First-principles data

We ran HSE on the tin lead mercury selenide Sn2Pb3HgSe6 in C2/m, #12 (remark: doubtful: it includes the strain energy of another functional's geometry) and found that its mixing enthalpy with respect to C2/m Sn5HgSe6 and C2/m Pb5HgSe6 is 0.994 meV/atom.